Simulation summary

Task: estimate the r2SCAN+rVV10 result for a slab model of the orthorhombic Pca21 Hf$_{0.5}$Zr$_{0.5}$O$_{2}$ (011) surface (free-standing, 8 cation layers) (slab with 1 O replaced per side in a 37 Å² cell (2 Cl per replaced atom), c as the polar axis, Hf planes alternating with Zr planes, positive/negative faces defined as cut) (remark: not checked against measurements; the film left that phase as it relaxed, and what it became depends on the search).
Answer: mean bond length in cation layer 7 (counted from the polarization's positive face) 2.161 Å and mean bond length in cation layer 8 (counted from the polarization's positive face) 2.165 Å

Q: What does r2SCAN+rVV10 give for a slab model of the orthorhombic Pca21 HfO$_{2}$ (101) surface (free-standing, 8 cation layers) (c is the polar axis, no adsorbates, in-plane lattice allowed to relax, areas and surface polarity labels refer to the as-cut slab) (remark: not checked against measurements; the film left that phase as it relaxed, and what it became depends on the search)?
A: The mean bond length in cation layer 7 (counted from the polarization's positive face) is 2.121 Å and the mean bond length in cation layer 8 (counted from the polarization's positive face) is 2.064 Å.

Task: estimate the r2SCAN+rVV10 result for a slab model of the orthorhombic Pca21 ZrO$_{2}$ (110) surface (free-standing, 8 cation layers) (polar axis [001], NH occupying surface O sites at a coverage of 3 per 37 Å² on each face) (remark: not checked against measurements; sensitive to the arrangement of H).
Answer: mean bond length in cation layer 7 (counted from the face with the higher vacuum level) 2.131 Å and mean bond length in cation layer 8 (counted from the face with the higher vacuum level) 2.146 Å